Pb₂TiO₄ (space group I4/mmm, No. 139), pressure: 6 GPa by HSE → calculated VBM–CBM gap 2.36 eV
AgInTeSe (space group Pc, No. 7), ordered, space group P1, 50% unlike pairs by HSE03 → calculated VBM–CBM gap 0.48 eV
GaAlNSb (space group Pmn2₁, No. 31) by r2SCAN+D3(BJ) → calculated VBM–CBM gap 0.00 eV
PtTl₂F₆ (space group P3̄m1, No. 164), -1.5% [11̄00] uniaxial strain by TPSS → calculated VBM–CBM gap 2.39 eV